Computed values

Crystal, Case, Functional, Remark, Result
hexagonal wurtzite ZnO, (0001) thin film under -1% biaxial strain, r2SCAN+rVV10, not checked against measurements, electromechanical coupling kt² 6.7 %
a-Al2O3 slab with 7.2 surface OH per nm², "reaction Mo(CO)6 → Mo(CO)5* + CO at a full inhibitor layer of ethanethiol (bound by EtSH + OH* → C2H5S* + H2O; 4.5 per nm²), less one molecule per cell,, in-plane cell area 1.11 nm², pressure of the gas 10 Pa", transition-state theory on optB88-vdW//r2SCAN+rVV10, not checked against measurements; one patch of a glass that a learned potential made; the slab has a lower form; with estimated vibrations, log10 of the rate constant of the reaction from the adsorbed state in s⁻¹ (250 °C) 0.4